{"formula": "NbSb3O7", "sg": "C2221", "xc": "HSE06 hybrid DFT", "calculated band gap [eV]": 2.1}
{"formula": "GeO6Ti2", "sg": "Ibam", "xc": "HSE06 with spin-orbit coupling", "calculated band gap [eV]": 5.7}
{"formula": "As8O32Sr3VZr4", "sg": "C2", "xc": "r2SCANh", "calculated band gap [eV]": 2.5}
{"formula": "LiO8Tl5", "sg": "F-43m", "xc": "HSE06 hybrid DFT", "calculated band gap [eV]": 0.4}
{"formula": "Ag4Ge2HgS7", "sg": "Cc", "xc": "r2SCAN+rVV10", "calculated band gap [eV]": 0.9}
{"formula": "Rb2SiF6 (rubidium silicofluoride)", "sg": "Fm-3m", "xc": "HSE06 hybrid DFT", "calculated band gap [eV]": 9.8}
{"formula": "GeLi2Te3", "sg": "Cmc21", "xc": "HSE06 hybrid DFT", "calculated band gap [eV]": 1.5}
{"formula": "Au2BaBi2", "sg": "P21/m", "xc": "HSE06 with spin-orbit coupling", "calculated band gap [eV]": 0.0}